{"formula": "monoclinic Ca₂Mg₃Ga₂", "sg": "C2/m, #12", "xc": "DFT-r2SCAN", "number of 4s electrons per gallium atom in filled states": 1.6, "DOS-weighted average of E − E_F over occupied Ga 4s states [eV]": -6.08, "number of 4p electrons per gallium atom in filled states": 3.4, "DOS-weighted average of E − E_F over occupied Ga 4p states [eV]": -1.87}
{"formula": "monoclinic Y₆Si₂BiSe₃", "sg": "C2/m, #12", "xc": "r2SCAN+rVV10", "number of 4d electrons per yttrium atom in filled states": 2.0, "DOS-weighted average of E − E_F over occupied Y 4d states [eV]": -2.99, "number of 3p electrons per silicon atom in filled states": 3.3, "DOS-weighted average of E − E_F over occupied Si 3p states [eV]": -1.74, "number of 6s electrons per bismuth atom in filled states": 1.5, "DOS-weighted average of E − E_F over occupied Bi 6s states [eV]": -11.28}
{"formula": "tetragonal KIrCl₂F₄", "sg": "P4₂/mcm, #132", "xc": "DFT-r2SCAN", "number of 3p electrons per potassium atom in filled states": 6.0, "centre of gravity of the occupied K 3p states with respect to the top of the valence band [eV]": -11.75, "number of 5d electrons per iridium atom in filled states": 6.3, "centre of gravity of the occupied Ir 5d states with respect to the top of the valence band [eV]": -4.37, "number of 3p electrons per chlorine atom in filled states": 5.3, "centre of gravity of the occupied Cl 3p states with respect to the top of the valence band [eV]": -2.29}
{"formula": "monoclinic NaLaScNbO₆", "sg": "C2/m, #12", "xc": "DFT-r2SCAN", "number of 4d electrons per niobium atom in filled states": 2.5, "centre of gravity of the occupied Nb 4d states with respect to the top of the valence band [eV]": -3.48, "number of 2p electrons per oxygen atom in filled states": 4.9, "centre of gravity of the occupied O 2p states with respect to the top of the valence band [eV]": -1.88}
{"formula": "orthorhombic Zr₂CuB₂", "sg": "Cmmm, #65", "xc": "DFT-r2SCAN", "number of 4d electrons per zirconium atom in filled states": 3.0, "DOS-weighted average of E − E_F over occupied Zr 4d states [eV]": -2.28, "number of 3d electrons per copper atom in filled states": 9.6, "DOS-weighted average of E − E_F over occupied Cu 3d states [eV]": -3.09, "number of 2p electrons per boron atom in filled states": 2.6, "DOS-weighted average of E − E_F over occupied B 2p states [eV]": -3.58}
{"formula": "Tb4SiBr6", "sg": "Pbam", "xc": "r2SCAN+rVV10", "number of 5d electrons per terbium atom in filled states": 1.9, "DOS-weighted average of E − E_F over occupied Tb 5d states [eV]": -3.35, "number of 3p electrons per silicon atom in filled states": 3.1, "DOS-weighted average of E − E_F over occupied Si 3p states [eV]": -2.16, "number of 4p electrons per bromine atom in filled states": 5.3, "DOS-weighted average of E − E_F over occupied Br 4p states [eV]": -5.15}
{"formula": "La6CoIr2Pt", "sg": "R3", "xc": "DFT-r2SCAN", "number of 5d electrons per iridium atom in filled states": 8.0, "DOS-weighted average of E − E_F over occupied Ir 5d states [eV]": -2.72, "number of 5d electrons per platinum atom in filled states": 8.9, "DOS-weighted average of E − E_F over occupied Pt 5d states [eV]": -3.72}
{"formula": "tetragonal Ag₃AlTe₄", "sg": "I4̄2m, #121", "xc": "r2SCAN+rVV10", "number of 4d electrons per silver atom in filled states": 9.8, "DOS-weighted average of E − E_F over occupied Ag 4d states [eV]": -4.14, "number of 3p electrons per aluminum atom in filled states": 1.9, "number of 5s electrons per tellurium atom in filled states": 1.8, "DOS-weighted average of E − E_F over occupied Te 5s states [eV]": -11.16, "number of 5p electrons per tellurium atom in filled states": 4.5}
{"formula": "NaBiHgCl6", "sg": "P-31c", "xc": "r2SCAN+rVV10", "number of 6s electrons per bismuth atom in filled states": 2.0, "centre of gravity of the occupied Bi 6s states with respect to the top of the valence band [eV]": -8.68, "number of 6p electrons per bismuth atom in filled states": 1.8, "number of 5d electrons per mercury atom in filled states": 10, "centre of gravity of the occupied Hg 5d states with respect to the top of the valence band [eV]": -5.11, "number of 3p electrons per chlorine atom in filled states": 5.5}
{"formula": "tetragonal Rh₈Zn", "sg": "I4/mmm, #139", "xc": "DFT-r2SCAN", "number of 4d electrons per rhodium atom in filled states": 8.2, "DOS-weighted average of E − E_F over occupied Rh 4d states [eV]": -2.96, "number of 3d electrons per zinc atom in filled states": 10, "DOS-weighted average of E − E_F over occupied Zn 3d states [eV]": -7.16}
{"formula": "orthorhombic LiMgN", "xc": "DFT-r2SCAN", "number of 2p electrons per nitrogen atom in filled states": 5.0, "centre of gravity of the occupied N 2p states with respect to the top of the valence band [eV]": -1.42}
{"formula": "CaBrCl", "sg": "P3m1", "xc": "r2SCAN+rVV10", "number of 4p electrons per bromine atom in filled states": 5.7, "centre of gravity of the occupied Br 4p states with respect to the top of the valence band [eV]": -0.88, "number of 3p electrons per chlorine atom in filled states": 5.8, "centre of gravity of the occupied Cl 3p states with respect to the top of the valence band [eV]": -1.75}
{"formula": "monoclinic YAu₆In₂", "sg": "C2/m, #12", "xc": "DFT-r2SCAN", "number of 5p electrons per indium atom in filled states": 2.4, "DOS-weighted average of E − E_F over occupied In 5p states [eV]": -3.98}
{"formula": "orthorhombic AuPClF₃", "sg": "Pnma, #62", "xc": "r2SCAN+rVV10", "number of 5d electrons per gold atom in filled states": 9.5, "centre of gravity of the occupied Au 5d states with respect to the top of the valence band [eV]": -2.97, "number of 3p electrons per phosphorus atom in filled states": 1.5, "centre of gravity of the occupied P 3p states with respect to the top of the valence band [eV]": -7.37, "number of 3p electrons per chlorine atom in filled states": 5.6, "centre of gravity of the occupied Cl 3p states with respect to the top of the valence band [eV]": -2.11}
{"formula": "monoclinic Tl₃LaY₂Se₆", "sg": "C2/m, #12", "xc": "r2SCAN+rVV10", "number of 4d electrons per yttrium atom in filled states": 1.7, "number of 4p electrons per selenium atom in filled states": 4.6, "centre of gravity of the occupied Se 4p states with respect to the top of the valence band [eV]": -2.49}
{"formula": "CsAcNb2O7", "sg": "P4/mmm", "xc": "DFT-r2SCAN", "number of 4d electrons per niobium atom in filled states": 2.5, "centre of gravity of the occupied Nb 4d states with respect to the top of the valence band [eV]": -3.71, "number of 2p electrons per oxygen atom in filled states": 4.8, "centre of gravity of the occupied O 2p states with respect to the top of the valence band [eV]": -2.28}
{"formula": "La2NiRu", "sg": "Amm2", "xc": "DFT-r2SCAN", "number of 4d electrons per ruthenium atom in filled states": 7.5, "DOS-weighted average of E − E_F over occupied Ru 4d states [eV]": -1.65}
{"formula": "monoclinic RbAmW₂O₈", "sg": "C2/c, #15", "xc": "DFT-r2SCAN", "number of 5d electrons per tungsten atom in filled states": 3.1, "centre of gravity of the occupied W 5d states with respect to the top of the valence band [eV]": -5.65, "number of 2p electrons per oxygen atom in filled states": 4.8, "centre of gravity of the occupied O 2p states with respect to the top of the valence band [eV]": -3.95}
{"formula": "tetragonal Ca₂RhZn₃Ge₄", "sg": "P4̄m2, #115", "xc": "DFT-r2SCAN", "number of 4d electrons per rhodium atom in filled states": 8.5, "DOS-weighted average of E − E_F over occupied Rh 4d states [eV]": -2.40, "number of 3d electrons per zinc atom in filled states": 9.9, "DOS-weighted average of E − E_F over occupied Zn 3d states [eV]": -7.87, "number of 4s electrons per germanium atom in filled states": 1.7, "DOS-weighted average of E − E_F over occupied Ge 4s states [eV]": -8.80}
{"formula": "monoclinic LiYGe₂O₆", "sg": "C2/c, #15", "xc": "DFT-r2SCAN", "number of 4d electrons per yttrium atom in filled states": 1.1, "centre of gravity of the occupied Y 4d states with respect to the top of the valence band [eV]": -2.36, "number of 4s electrons per germanium atom in filled states": 0.5, "centre of gravity of the occupied Ge 4s states with respect to the top of the valence band [eV]": -6.85, "number of 4p electrons per germanium atom in filled states": 1.0, "centre of gravity of the occupied Ge 4p states with respect to the top of the valence band [eV]": -3.59}
{"formula": "tetragonal TiPt₂Cu", "sg": "I4/mmm, #139", "xc": "DFT-r2SCAN", "number of 3d electrons per titanium atom in filled states": 2.8, "DOS-weighted average of E − E_F over occupied Ti 3d states [eV]": -2.79, "number of 5d electrons per platinum atom in filled states": 9.0, "DOS-weighted average of E − E_F over occupied Pt 5d states [eV]": -3.98, "number of 3d electrons per copper atom in filled states": 9.7, "DOS-weighted average of E − E_F over occupied Cu 3d states [eV]": -2.91}
{"formula": "Mn2Ir5SiB2", "sg": "P4/mbm", "xc": "DFT-r2SCAN", "number of 2p electrons per boron atom in filled states": 2.6, "DOS-weighted average of E − E_F over occupied B 2p states [eV]": -5.95}
{"formula": "tetragonal YHfCu₂", "sg": "P4/mmm, #123", "xc": "DFT-r2SCAN", "number of 4d electrons per yttrium atom in filled states": 2.2, "DOS-weighted average of E − E_F over occupied Y 4d states [eV]": -2.00, "number of 5d electrons per hafnium atom in filled states": 3.2, "DOS-weighted average of E − E_F over occupied Hf 5d states [eV]": -2.50, "number of 3d electrons per copper atom in filled states": 9.6, "DOS-weighted average of E − E_F over occupied Cu 3d states [eV]": -3.57}
{"formula": "monoclinic (Cl₃)(AsF₆)", "sg": "P2₁/c, #14", "xc": "r2SCAN+rVV10", "number of 2p electrons per fluorine atom in filled states": 5.5, "centre of gravity of the occupied F 2p states with respect to the top of the valence band [eV]": -2.98}
{"formula": "orthorhombic CuAuSb₂", "sg": "Amm2, #38", "xc": "DFT-r2SCAN", "number of 5p electrons per antimony atom in filled states": 3.4, "DOS-weighted average of E − E_F over occupied Sb 5p states [eV]": -3.36}
{"formula": "triclinic C₁₂H₂₀AuF₆N₄Sb", "sg": "P1̄, #2", "xc": "r2SCAN+rVV10", "number of 2p electrons per fluorine atom in filled states": 5.6, "centre of gravity of the occupied F 2p states with respect to the top of the valence band [eV]": -4.57}
{"formula": "monoclinic BaSr₃Mg", "sg": "C2/m, #12", "xc": "DFT-r2SCAN", "number of 5p electrons per barium atom in filled states": 6.0, "DOS-weighted average of E − E_F over occupied Ba 5p states [eV]": -14.67}
{"formula": "Rh2HfGa", "sg": "Fm-3m", "xc": "DFT-r2SCAN", "number of 4p electrons per gallium atom in filled states": 2.3, "DOS-weighted average of E − E_F over occupied Ga 4p states [eV]": -4.07}
{"formula": "Li3RuO4", "sg": "P2/c", "xc": "DFT-r2SCAN", "number of 4d electrons per ruthenium atom in filled states": 5.6, "centre of gravity of the occupied Ru 4d states with respect to the top of the valence band [eV]": -4.17, "number of 2p electrons per oxygen atom in filled states": 5.0, "centre of gravity of the occupied O 2p states with respect to the top of the valence band [eV]": -2.99}
{"formula": "tetragonal NaPuF₄", "sg": "P4/mmm, #123", "xc": "r2SCAN+U", "number of 6d electrons per plutonium atom in filled states": 0.9, "centre of gravity of the occupied Pu 6d states with respect to the top of the valence band [eV]": -6.16, "number of 5f electrons per plutonium atom in filled states": 5.2, "centre of gravity of the occupied Pu 5f states with respect to the top of the valence band [eV]": -0.58, "number of 2p electrons per fluorine atom in filled states": 5.6, "centre of gravity of the occupied F 2p states with respect to the top of the valence band [eV]": -5.38}
{"formula": "tetragonal LiP₇", "sg": "I4₁/acd, #142", "xc": "DFT-r2SCAN", "number of 3p electrons per phosphorus atom in filled states": 3.4, "centre of gravity of the occupied P 3p states with respect to the top of the valence band [eV]": -3.73}
{"formula": "trigonal TlAlMo₂O₈", "sg": "P3̄m1, #164", "xc": "DFT-r2SCAN", "number of 4d electrons per molybdenum atom in filled states": 3.4, "centre of gravity of the occupied Mo 4d states with respect to the top of the valence band [eV]": -3.72, "number of 2p electrons per oxygen atom in filled states": 4.8, "centre of gravity of the occupied O 2p states with respect to the top of the valence band [eV]": -2.07}